Computed values

## NbPt7 [C2/m, monoclinic]
r2SCAN results
mean interband ε2 from 800 to 2500 nm: 77

## ScZrCu4Ga2 [P-6m2, hexagonal]
r2SCAN results
mean interband ε2 from 800 to 2500 nm: 23

## Y3PtZn3Si2 [P-62m]
r2SCAN results
mean interband ε2 from 800 to 2500 nm: 25

## Pd15Sn4Bi [P4/mmm, tetragonal]
r2SCAN results
mean interband ε2 from 800 to 2500 nm: 47

## TaPd3Au2 [Cmmm, orthorhombic]
r2SCAN results
mean interband ε2 from 800 to 2500 nm: 36

## Ca2Ru2Ga [Immm, orthorhombic]
r2SCAN results
mean interband ε2 from 800 to 2500 nm: 18

## RhIr2 [P4/mmm, tetragonal]
r2SCAN results
mean interband ε2 from 800 to 2500 nm: 58

## HfZrCu [Cmcm, orthorhombic]
r2SCAN results
mean interband ε2 from 800 to 2500 nm: 41

## Zr2Ni4InAl [P-3m1, trigonal]
r2SCAN results
mean interband ε2 from 800 to 2500 nm: 24

## Ba2Ga2Ge2P [C2/m, monoclinic]
r2SCAN results
mean interband ε2 from 800 to 2500 nm: 18

## CaRu4B4 [P42/n, tetragonal]
r2SCAN results
mean interband ε2 from 800 to 2500 nm: 27

## Sc4Ir2Ag [R-3m]
r2SCAN results
mean interband ε2 from 800 to 2500 nm: 22

## NpFeRh2 [P4/mmm, tetragonal]
r2SCAN results
mean interband ε2 from 800 to 2500 nm: 30

## Rh4Zn3As [P4/mmm, tetragonal]
r2SCAN results
mean interband ε2 from 800 to 2500 nm: 25

## K3Ag4F12 [Im-3]
r2SCAN results
mean interband ε2 from 800 to 2500 nm: 6.1

## CrMnCo2 [P4/mmm]
r2SCAN results
mean interband ε2 from 800 to 2500 nm: 42

## Nb3Mn2Fe [P4/mmm, tetragonal]
r2SCAN results
mean interband ε2 from 800 to 2500 nm: 36

## SrNi2Ge2 [I4/mmm, tetragonal]
r2SCAN results
mean interband ε2 from 800 to 2500 nm: 15

## ZrCu2P2 [P-3m1, trigonal]
r2SCAN results
mean interband ε2 from 800 to 2500 nm: 22

## TaPt2Cu [Pmmn, orthorhombic]
r2SCAN results
mean interband ε2 from 800 to 2500 nm: 21

## Li6Sr3Pb5 [Immm, orthorhombic]
r2SCAN results
mean interband ε2 from 800 to 2500 nm: 21

## La2Zn5Ge3 [Ibam, orthorhombic]
r2SCAN results
mean interband ε2 from 800 to 2500 nm: 40

## Sc2PdGe2 [P4/mbm]
r2SCAN results
mean interband ε2 from 800 to 2500 nm: 24

## Zr4TiRu5 [P4/mmm, tetragonal]
r2SCAN results
mean interband ε2 from 800 to 2500 nm: 28